DFT results

The reaction O-Hf(C5H5)(NMe2)2* + NH3 → O-Hf(C5H5)(NH2)(NMe2)* + HNMe2 (co-reactant's ligand exchange; following O-H* + HfCp(NMe2)3 → O-Hf(C5H5)(NMe2)2* + HNMe2; the grafted Hf is bonded to one O of the surface) on alpha-cristobalite SiO2 (101) surface, single silanol coverage 4.9 /nm² (1.63 nm² cell) was studied in r2SCAN+rVV10, where its R(H-N) in the transition-state geometry, new bond equals 1.29 angstrom, its R(Hf-N) in the transition-state geometry, new bond equals 2.32 angstrom, its d(N–H) at the TS (bond cleaved) equals 1.29 angstrom, its d(Hf–N) at the TS (bond cleaved) equals 2.22 angstrom and its lower limit of the transition-state imaginary frequency equals 1196 cm^-1.
Within r2SCAN with HSE06 band edges, P_i in 4H-silicon carbide (remark: a lower state may be missing; an unsure finite-size correction) is found to have a ZPL (e⁻ capture at q = +3) of 1.72 eV, a d_FC (electron capture, initial charge state +3) of 0.74 eV and a PL FWHM (300 K, electron capture, initial charge +3) of 0.49 eV.
Within PBE0-D3(BJ)/SMD//B3LYP-D4 with no outer waters, the aqueous half-reaction [VO2Cl(H2O)3] + H⁺ + e⁻ ⇌ [VOCl(OH)(H2O)2] + H2O (remark: the same calculation in ωB97M-V/SMD missed its lab check; the method's mean absolute error on like measurements is 0.38 V) is found to have a standard reduction potential vs. SHE of 1.09 V.
Within r2SCAN+rVV10, the etch step *RuO3 + *Cl → RuO3Cl(g) (the Ru is an adatom, and takes Cl from the terrace) on Ru(0001) at a terrace loading of 6.0 Cl/nm² (1.01 nm² cell) (remark: not checked against measurements; a higher saddle may lie on the way; the saddle may be that of another motion) is found to have an activation energy of 0.99 eV.
Ta_3 cluster on the clean m-HfO2(-111) surface (lowest form found, unreacted with the surface) was studied in r2SCAN+rVV10 (remark: this method missed its lab check), where its E_form per atom (vs. bulk metal) equals 2.74 eV and its binding energy per atom relative to free atoms (positive = bound) equals 5.56 eV.
A Si atom (bonded to 4 F, and to O of the surface) of intact adsorbed SiF4 on amorphous Al2O3 with 7.2 OH per nm² (coverage 0.90 per nm²) was studied in HSE06 ΔSCF on r2SCAN+rVV10 geometries (remark: its lab check passed, but had no case like this; one small patch, and a learned potential made the glass; the surface is metastable, as it has a lower form; a bond of the surface opens), where its Si 2p3/2 XPS binding energy referred to the vacuum level of the surface before adsorption and calibrated to a single measured peak equals 109.63 eV.
Ta_Si in zinc-blende Si0.5Ge0.5 (an ordered alloy, in its lowest form at each charge) was studied in hybrid DFT (HSE06) (remark: not checked against measurements), where its lowest eigenvalue of the elastic dipole tensor in charge state +1, with the Fermi level at the VBM (positive for lattice expansion) equals -11.5 eV, its elastic dipole tensor, middle principal component, q = +1, E_F at VBM, positive if the defect expands the lattice equals -0.7 eV and its largest principal value of the elastic dipole tensor in charge state +1 with the Fermi level at the VBM (positive for lattice expansion) equals 7.1 eV.
a substitutional N impurity at a lattice site 5.4 Å beneath the (100) surface of Cu (N relaxes off the site) was studied in BEEF-vdW on rescaled rev-vdW-DF2 geometries (remark: the same calculation in rev-vdW-DF2 missed its lab check on pure metals), where its substitution energy of N for Cu (N referenced to gas-phase NH3 minus 3/2 H2, Cu to solid Cu) equals 3.57 eV.
Fe in solid solution in cubic ruthenium aluminide (Pm-3m, #221) (rich limits set by the pure elements or spontaneous vacancies, ignoring other compounds) was studied in PBEsol on r2SCAN geometries (remark: the same calculation in r2SCAN missed its lab check; this route is in doubt), where its equilibrium activation energy for diffusion by the Ru vacancy mechanism, relative to its most stable site (Ru-rich limit) equals 4.57 eV, its equilibrium activation energy Q for diffusion via Al vacancies in the Ru-rich limit, measured from its lowest-energy site equals 6.57 eV, its equilibrium activation energy Q for diffusion via Ru vacancies in the Al-rich limit, measured from its lowest-energy site equals 2.81 eV and its equilibrium activation energy for diffusion by the Al vacancy mechanism, relative to its most stable site (Al-rich limit) equals 9.83 eV.
the W/TaN/W trilayer of bcc W(110) and Ta-terminated rock-salt TaN(111), 3 atomic planes thick (listed from the bottom up, matched at 6:5:6 surface cells, strained by up to 1.3%, each crystal's close-packed rows turned from the last one's by 19° then 19°) was studied in PBEsol + Landauer transport (remark: the same calculation in r2SCAN missed its lab check on sharp joins of pure metals; an idealized interface), where its RA product equals 2.24 fΩ m², its mean electron reflection probability equals 67.0 % and its Landauer conductance divided by cross-sectional area equals 0.2996 ×10¹⁵ S/m².
Within r2SCAN+rVV10, one Pt atom on free-standing monolayer 1H-MoS2 with a vacancy of one Mo and all its six S neighbours (where it lands) is found to have a Pt Bader charge of -0.91 e, a Hirshfeld-partitioned spin magnetization on Pt of 0.00 Bohr magnetons, a net spin moment of 0 Bohr magnetons and a closest Pt–Mo distance of 2.90 angstrom.
Bi substituting for W in free-standing monolayer 2H-WSe2 was studied in dielectric-dependent range-separated hybrid r2SCAN (remark: such values missed their lab check), where its ε(+1/0) − E_v equals 0.43 eV, its E_c − ε(+1/0) equals 2.15 eV, its (+1/0) charge transition level relative to the vacuum level equals -5.34 eV, its ε(0/-1) − E_v equals 1.32 eV, its E_c − ε(0/-1) equals 1.26 eV and its (0/-1) charge transition level relative to the vacuum level equals -4.45 eV.
gaseous MoCl2(PMe3)2⁺ (quartet, cation of: dichlorobis(trimethylphosphine)molybdenum) was studied in ωB97X-D3(BJ) (remark: a ground state's spin is unsure), where its q_Hirshfeld(Mo) equals 0.48 e, its Hirshfeld charge per Cl atom equals -0.25 e, its Hirshfeld charge on each trimethylphosphine ligand equals 0.51 e, its net Hirshfeld spin population at the Mo site equals 2.38, its Hirshfeld spin on each Cl equals 0.19 and its Hirshfeld spin population on each trimethylphosphine ligand equals 0.12.
the reaction of H3O⁺(aq) with the SiO2 model cluster Si(OH)3-OSiH3 that hydrolyzes the Si–O bond (2 further explicit waters, etchant at 1 mol/L, associative path) was studied in ωB97M-V/SMD//B3LYP-D4 (remark: this method missed its lab check; probably too high, as the hydronium must stay beside the bond), where its gas-phase electronic energy term in the Gibbs free energy barrier ΔG‡ at 25 °C equals -40.6 kJ mol⁻¹, its continuum solvation contribution to the Gibbs energy of activation at 25 °C equals 65.7 kJ mol⁻¹, its ΔZPE term of the free-energy barrier ΔG‡ at 25 °C equals 2.1 kJ mol⁻¹, its thermal correction to ΔH‡ at 25 °C (ZPE not included) equals -1.8 kJ mol⁻¹ and its -TΔS term in the Gibbs free energy barrier at 25 °C equals 54.1 kJ mol⁻¹.
Within r2SCAN ΔSCF, an O atom (neighbours Ga at 1.84 Å (which has 5 O), Zn at 1.88 Å (4 O), In at 2.09 Å (5 O); 2.75 Å from the defect) at interstitial H (charge -1; as H on metal; nearest metals In at 1.9 Å, In at 1.9 Å, Ga at 3.2 Å, Ga at 3.2 Å and Zn at 3.3 Å) in amorphous InGaZnO4 of low density (4.75 g/cm³) (remark: not checked against measurements; a learned potential made the glass; usually not the lowest form at this charge; includes a lasting rearrangement of the glass; without the cell's charged background, about 0.2 eV higher per unit of positive charge) is found to have a ΔBE(O 1s) relative to the O mean in the defect-free film of -0.77 eV.
The reaction H* + H* → H2(g) (recombinative desorption) at neighbouring atoms of two dimers in one row (Si-H and Si-H) on otherwise uncovered Si(001)-2×1 surface, one As atom buried just below the reacting site (2.36 nm² cell) was studied in rev-vdW-DF2//r2SCAN+rVV10 (remark: r2SCAN+rVV10 missed its lab check on barriers; a bare dimer is flat rather than buckled in some state; its electronic state is in doubt; the path was followed in a higher electronic state), where its activation energy equals 2.30 eV and its barrier for the back reaction of the adsorbed products equals 0.04 eV.